Computed values

r2SCAN+rVV10 run on GaAl2N3 (space group Cmc21, orthorhombic) finished: ρ_calc = 4.29 g/cm3, energy relative to competing phases = 2 meV per atom, cohesive energy of the solid = 5.51 eV/atom
Boltzmann equation in r2SCAN+U run on Mn2VO5 (space group C2/c, monoclinic) finished: wave-like tunneling fraction of the lattice thermal conductivity at 300 K from the Boltzmann transport equation with r2SCAN+U = 18.21 %, average frequency-normalised phonon broadening at 300 K from r2SCAN+U Boltzmann transport calculations = 3.41 %
r2SCAN, from the optical spectrum run on Pd5Te6 (space group C2/m, monoclinic) finished: conduction-electron plasma energy = 4.55 eV
r2SCAN run on InGa2N3 (space group Cmc21, orthorhombic) finished: phonon thermal conductivity κ_ph in the direction where it is highest, from the Boltzmann equation with r2SCAN at 300 K = 68.96 W/(m K)
Boltzmann equation in r2SCAN+rVV10 run on BiSb3Te3 (space group R3m, rhombohedral), temperature: 300 (remark: without scattering by electrons; metallic, and in good metals electrons carry most of the heat; the lattice part leaves out scattering by electrons, so may be too high) finished: lattice thermal conductivity (κ_xx + κ_yy + κ_zz)/3 at 300 K (r2SCAN, BTE) = 1.57 W/(m K), minimum over directions of the lattice thermal conductivity (LTC) at 300 K using r²SCAN with a dispersion correction = 0.50 W/(m K), maximum-to-minimum directional phonon thermal conductivity ratio at 300 K from vdW-corrected r²SCAN = 4.24
r2SCAN run on As4S10 (space group R3c, rhombohedral) finished: formation enthalpy = 0.11 eV/atom [experiment: As2S5 (phase not stated): formation enthalpy -146 kJ/mol (298 K)]
r2SCAN+D4 run on LaWN3 (space group R3m, rhombohedral) finished: magnetic moment = 0.00 Bohr magnetons per atom
r2SCAN run on delta1-LiZnPO4 finished: ρ_calc = 3.37 g/cm3, energy relative to competing phases = -20 meV per atom, cohesive energy of the solid = 4.87 eV/atom
r2SCAN+rVV10 run on Cs4NbO4 (space group I-4), (130) surface finished: specific surface energy = 0.12 J/m^2
anisotropic Eliashberg theory in r2SCAN run on Cu8Al (space group I4/mmm, tetragonal) finished: r2SCAN superconducting critical temperature from the anisotropic Eliashberg equations with any spin–orbit coupling (SOC) correction applied = 0.0 K
PBE0 run on AlTa2O6 (space group P42/mnm, tetragonal) finished: highest magnetic moment on any atom = 0.19 μB, μ_0M = 0.00 T, lowest energy among non-FM spin configurations, referenced to FM = -7 meV per magnetic atom
AMSET (on r2SCAN's bands) run on LaBiO3 (space group R3c) finished: electron mobility (μ_e) in the PD = 6.2 cm2/V·s, hole mobility in the photodiode = 1.4 cm2/V·s
r2SCAN run on Ba2Te3 (space group P-1, triclinic) finished: cell volume per atom = 42.7 Å³/atom
r2SCAN run on (102)-oriented Be2GeSiAs4 surface (space group I-4, tetragonal) finished: specific surface energy = 1.01 J/m^2
HSE06 run on BaY2Te4 (space group Pnma, orthorhombic) finished: magnetic moment = 0.00 Bohr magnetons per atom
HSE06 run on Y3SbO7 (space group Cmcm, orthorhombic) finished: calculated band gap E_g = 4.97 eV
r2SCAN+rVV10 run on Sr2ZnGe2OS6 (space group P-421m) finished: formation enthalpy = -1.46 eV/atom
r2SCAN run on SrPrVO4 (space group I4mm), (110) surface finished: specific surface energy = 1.15 J/m^2
the Boltzmann equation for a metal (r2SCAN, scaled by Ziman's formula, with PBEsol's spin-orbit correction) run on TaMo3 (space group Fm-3m, cubic) finished: Ziman resistivity ρ_e-ph at T = 77 K = 0.69 uOhm cm
r2SCAN run on Sc5O6 (space group C2/m, monoclinic) finished: G-modulus = 106 GPa, E-modulus = 264 GPa
phonons alone in r2SCAN, at 300 K run on Y6In3O2 (space group I4/mmm, tetragonal) finished: electronic mean free path ℓ at T = 300 K = 7.51 nm, phonon-limited electrical resistivity at 300 K (r2SCAN, including any spin-orbit correction) = 75.32 uOhm cm
Boltzmann equation in r2SCAN+rVV10 run on Mg2Ga2TeS4 (space group P-3m1, trigonal) (remark: without scattering by electrons; metallic, and in good metals electrons carry most of the heat; the lattice part leaves out scattering by electrons, so may be too high) finished: maximum-to-minimum directional phonon thermal conductivity ratio at 300 K from vdW-corrected r²SCAN = 7.4, smallest eigenvalue of the κ_L tensor at 300 K (r2SCAN-BTE) = 1.10 W/(m K), lattice thermal conductivity (κ_xx + κ_yy + κ_zz)/3 at 300 K (r2SCAN, BTE) = 5.76 W/(m K)
r2SCAN+rVV10 run on As2Se5 (space group Fdd2) finished: magnetic moment = 0.00 Bohr magnetons per atom
G0W0@r2SCAN run on NaSn2As2 (space group R-3m) finished: quasiparticle band narrowing at the Fermi energy (G₀W₀ on top of r²SCAN) = -3 %, G0W0 occupied bandwidth (r2SCAN starting point) = 7.73 eV, Fermi-level renormalisation factor Z from single-shot GW on r²SCAN = 0.701